Calculated properties

## ZnCdMg2O4 in P4mm, #99
WC results
remark: doubtful: it includes the strain energy of another functional's geometry
ΔE_f: -2.13 eV per atom